Calculated properties

La4O4TeS [Cmmm] | MVS | reciprocal of the direction-averaged inverse hole effective mass: 0.724 m0
intermetallic CrMnAl [I4mm, No. 107] | LDA | atomic volume: 11.4 Å3/atom